Calculated properties

r2SCAN meta-GGA predicts that orthorhombic BPZr3 (Cmcm, No. 63) has a zirconium 4d occupation number per atom of 3.0, an occupied Zr 4d band center relative to the Fermi level of -1.96 eV, a boron 2p occupation number per atom of 2.5, an occupied B 2p band center relative to the Fermi level of -1.90 eV, a phosphorus 3p occupation number per atom of 3.8 and an occupied P 3p band center relative to the Fermi level of -3.66 eV.